adsorbate-free hexagonal La₂O₃(0001), etch step *OH + *OH → *O + H2O(g) (H2O forming from OH and a neighbouring OH; once the site has reacted with 2 HCl), 1.20 nm² slab model; r²SCAN+rVV10 (remark: other bonds change too); O-H distance at the transition state (a bond that the reaction forms) 1.12 Å; O-H distance at the transition state (a bond that the reaction breaks) 1.29 Å; O-La distance at the transition state (a bond that the reaction breaks, shortest of 3) 3.01 Å; O-La distance at the transition state (a bond that the reaction breaks, longest of 3) 5.52 Å; lower bound on the transition state's imaginary frequency 235 cm-1